| Compound | Case | Method | Remark | Initial-state O 1s core-level binding energy shift relative to the O average in the defect-free film [eV] | ΔE_B(O 1s, initial state) with respect to the same site in the defect-free cell [eV] |
|---|---|---|---|---|---|
| a-InGaZnO4 (cooling rate 270 K/ps) | O atom (of a hydroxyl; neighbours Zn at 1.97 Å (which has 4 O), In at 2.29 Å (6 O), In at 2.50 Å (6 O); H at 0.987 Å; 0.99 Å from the defect) at interstitial H (charge -1; as a hydroxyl; nearest metals Zn at 2.2 Å, Zn at 2.3 Å, In at 2.5 Å, In at 2.6 Å and In at 2.7 Å) | r²SCAN | not checked against measurements; a learned potential made the glass; metals trap two of the electrons, and in HSE06 such forms are almost never as stable as charge +1; includes a lasting rearrangement of the glass; without the cell's charged background, about 0.2 eV higher per unit of positive charge; with the core hole its sign may differ | 0.71 | 0.97 |